Computed values

With HISS, we obtain for O-vacancy defect near the interface between HfSiO4 and Si(001) (in a-HfSiO4, 0.8 Å from the Si(001)/HfSiO4 interface (top Si face, interface 1), site bonded to 2 Si) (remark: one site in one model; one charge is only metastable; a nearby site is lower; a lower state of another sort isn't counted; a lower structure may be missing; the same calculation in HSE06 missed its lab check) a trap energy ET − EV for the +2/0 transition, referenced to the Si valence band of -0.15 eV.